When Cu5 O7 Zn2 (space group C2/m) is calculated with PBEsol, the electronic density of states near the Fermi level (within about 0.4 eV) is 0.630 states/eV per atom, the electron spin polarization in an energy window around E$_F$ is -1.16 % and the maximum atom-resolved spin moment is 0.180 Bohr magnetons.

When ordered InTe$_{0.25}$Se$_{0.5}$S$_{0.25}$ (space group P3m1) (uniaxially strained by -1.2% along [1$\bar{1}$00]) is calculated with SevenNet-l3i5+D3(BJ) (machine-learned potential), the average volume per atom is 30 Å³/atom.

We ran MACE-MPA-0 (machine-learned potential) on Cu1 Ni2 Sn1 (space group F$\bar{4}$3m) (remark: without LO-TO splitting) and found that its ω$_{max}$(Γ) is 201 cm-1.

We ran rev-vdW-DF2 on C1 Ge1 Pb1 Sn1 (space group R3m) and found that its electronic density of states near the Fermi level (within about 0.2 eV) is 0.211 states/eV per atom and its mean Fermi velocity ⟨v$_F$⟩ is 4.954 10⁵ m/s.